{"compound": "non-crystalline In–Ga–Zn oxide with [In]:[Ga]:[Zn] = 2:2:1", "system": "In atom (bonded to 6 O; 2.69 Å from the defect) at interstitial H (charge +1; as a hydroxyl; nearest metals Zn at 2.4 Å, Zn at 2.4 Å, In at 2.7 Å, In at 3.4 Å and Ga at 3.5 Å)", "method": "r²SCAN", "remark": "not checked against measurements; a learned potential made the glass; without the cell's charged background, about 0.2 eV higher per unit of positive charge; with the core hole its sign may differ", "In 1s binding energy shift in the initial-state approximation, relative to the In mean in the pristine film [eV]": 0.18, "initial-state ΔBE(In 1s) vs. the same atom without the defect [eV]": 0.17}
{"compound": "F-substituted, OH-terminated amorphous SiO2 (rearranged, 4.1 OH nm⁻² replaced)", "system": "reaction OH(surface) + HF(g) → F(surface) + H2O(g), simulation cell with a 1.45 nm² cross-section parallel to the surface", "method": "rev-vdW-DF2//r²SCAN+rVV10", "remark": "not checked against measurements; a rebuilt layer, which a real surface needn't reach; one patch of a glass that a learned potential made", "average ΔE of reaction over the coverage range from zero to the present coverage [eV]": -0.30, "coverage-averaged reaction energy, 2.8 nm⁻² → this coverage [eV]": -0.24}